DFT results

Compound & Space group & System & Theory & Remark & Result \\
\hline
1 ML H(fcc)/Ru(0001) & - & surface Ru atom (bonded to 4 H and 9 Ru, and to Si of the adsorbate; 0.3 Å above the adsorbate-free surface's top heavy atom; one of 2 alike) beside intact adsorbed SiH3(NEt2), coverage 0.99 per nm² & RPBE ΔSCF on r2SCAN+rVV10 geometries & its lab check passed, but had no case like this & Ru 3d5/2 core-level binding energy relative to E$_{F}$ (calibrated against one experimental peak) 279.98 eV; Ru 3d5/2 relative binding energy (substrate line set to zero) -0.02 eV \\
slab model of the orthorhombic Pbcn Hf$_{0.5}$Zr$_{0.5}$O$_{2}$ (100) surface (free-standing, 6 cation layers) & - & indexed on a 4.9 × 5.7 × 5.2 Å cell, Hf and Zr in alternate planes, with 1 HF taken up on each face per 30 Å² cell & r2SCAN+rVV10 & not checked against measurements & magnitude of the in-plane cation–anion polar displacement at the film center 0.028 angstrom; mid-film cation–anion polar displacement (out-of-plane magnitude) 0.000 angstrom \\
Al3 Ni2 & P$\bar{3}$m1 & Ir incorporated on the Ni sublattice & r²SCAN & not checked against measurements & defect formation energy of dissolved Ir, chemical potentials fixed by bulk Ir and bulk Ni -0.55 eV \\
β-Si3N4(0001) with 6.0 NH2 and 6.0 NH per nm² & - & reaction B-N-H* + AlCl3 → B-N-AlCl2* + HCl (next cycle's ligand exchange; following N-H* + BCl3 → N-BCl2* + HCl and then N-BCl2* + NH3 → N-BCl(NH2)* + HCl and then N-BCl(NH2)* + NH3 → N-B(NH2)2* + HCl; the grafted B is bonded to one NH of the surface), 1.50 nm² cell & HSE06-D3(BJ)//r2SCAN+rVV10 & r2SCAN+rVV10 missed its lab check on barriers & transition-state energy above the adsorbed reactants 0.82 eV; relative energy of the TS (separated reactants = 0) -1.53 eV; ΔE‡_rev (adsorbed products → TS) 0.02 eV; overall E$_{a}$ (max. rise from any state to a later state, incl. desorption) 1.25 eV \\
(111)-oriented silicon with its outermost atoms capped 1:1 by OH & - & Cl atom (in Cl2MoO2; bonded to Mo; one of 2 alike) of reacted MoO2Cl2 (split into Cl2MoO (on O) and O (on Si)), coverage 0.87 per nm² & r2SCAN ΔSCF on r2SCAN+rVV10 geometries & not checked against measurements; an idealized termination; other products may be lower & Cl 2p3/2 XPS chemical shift referenced to the Cl atom bonded to Mo in the free MoO$_{2}$Cl$_{2}$ molecule -4.34 eV; initial-state contribution to the Cl 2p3/2 core-level shift relative to Cl bonded to Mo in gas-phase MoO$_{2}$Cl$_{2}$ -2.84 eV; electronic relaxation part of the chlorine 2p3/2 XPS shift, referenced to Cl attached to Mo in MoO$_{2}$Cl$_{2}$ vapour -1.50 eV \\
4H-silicon carbide & - & pair made of vanadium incorporated on the Si sublattice and Ga incorporated on the Si sublattice, 4H polytype, charge -1, spin 1/2, on the hexagonal site of Si and the quasi-cubic site of Si, about Cs symmetry, nucleus: C with 2 Si at 1.84 Å, 1 V at 1.92 Å and 1 Ga at 2.02 Å, 1.92 Å from the atom with the most spin & r2SCAN on HSE06 geometries & - & atomic spin population (Voronoi partitioning) -0.025 electrons \\
freestanding ($\bar{1}$11)-oriented monoclinic Hf$_{0.5}$Zr$_{0.5}$O$_{2}$ (P21/c) thin film with a thickness of 6 cation layers & - & Hf and Zr in alternate planes, with 2 H2O taken up on each face, doped with 1 Ge for Hf per 44 Å² cell, dopants in the second cation layer at the face with the higher vacuum level before doping & r2SCAN+rVV10 & not checked against measurements; sensitive to the arrangement of H & vacuum-level step of the doped film minus that of the undoped film (each as the originally higher-level face minus the other) 0.02 eV \\
amorphous In-Zn-O with In:Zn = 5:1 & - & nearest metal to an H on metal at an O vacancy holding one H (charge +1) & r²SCAN & such values missed their lab check, which had only other elements; a learned potential made the glass; some sites include a lasting rearrangement of the glass & mean absolute ¹¹⁵In NQCC (C_Q) for 14 sites occupied by In 208 MHz; lowest absolute value of C_Q(¹¹⁵In) across 14 sites occupied by indium 137 MHz; magnitude of the ¹¹⁵In NQCC C_Q, highest of 14 In-occupied sites 367 MHz; site-to-site variation in the absolute ¹¹⁵In quadrupole coupling constant C_Q (1σ, 14 indium sites) 76 MHz; average of abs(C_Q) for indium-115 over the 7 sites where it is bound to 4 O and 1 H 223 MHz; average of abs(C_Q) for indium-115 over the 6 sites where it is bound to 5 O and 1 H 163 MHz \\
the reaction SiH3N(CH3)2* → N(CH3)2* + SiH3* on Si-terminated PtSi(011) (axes b < a < c) precovered with 3.8 PF3 per nm² & - & 1.58 nm² cell & harmonic transition-state theory on RPBE//rev-vdW-DF2 & the layer rearranges into a lower form than its reference; the barrier may be far too high, as the path may not begin at the reactant's lowest pose; counts from the reactant's rearranged layer; the top may be too high, as its layer is in a higher form than the reactant's; may be too fast, as any rise to the separated fragments isn't counted; the reactant is unbound in this method, so this means little & 200 °C forward rate constant, log10(k/s⁻¹) 3.0; 300 °C forward rate constant, log10(k/s⁻¹) 4.7; 400 °C forward rate constant, log10(k/s⁻¹) 5.9 \\
(111)-oriented β-PbF$_{2}$ surface & - & reaction Pb* + 2 F* + 2 pyridine(g) → Pb vacancy + PbF2(py)2(g) (py = pyridine) at a top Pb atom (originally bonded to 7 F), 1.35 nm² cell & RPBE//r2SCAN+rVV10 & not checked against measurements; the vacancy's form may be peculiar to r2SCAN+rVV10 & overall energy of reaction per atom etched 2.12 eV \\
hafnon (hafnium silicate) & - & pair made of F incorporated on the O sublattice and B incorporated on the Si sublattice, charge +1, spin 1/2, about Cs symmetry, nucleus: Hf with 8 O at 2.10 to 2.31 Å, 4.01 Å from the atom with the most spin & DD-PBE0 on HSE06 geometries & the isotropic part lacks core polarization & ¹⁷⁷Hf isotropic hyperfine parameter a$_{iso}$ -7.30 MHz; ¹⁷⁷Hf anisotropic hyperfine parameter b (A∥ = a + 2b) 0.71 MHz \\
CH$_{3}$CH(CH$_{3}$)OH* → CH$_{3}$CH(CH$_{3}$)O* + H* step on rhodium(111) carrying 2.5 preadsorbed N,N'-dimethylacetamidinate (Me-amd) ligands per nm² & - & 1.57 nm² cell, Me-amd: N,N'-dimethylacetamidinate & harmonic transition-state theory on optB88-vdW//rev-vdW-DF2 & the same calculation in rev-vdW-DF2 missed its lab check on clean surfaces' barriers; any barrier to entering the layer is left out; may be too fast, as any rise to the separated fragments isn't counted & decadic logarithm of the reactive sticking coefficient at 300 °C in the absence of blocking by the layer -1.1 \\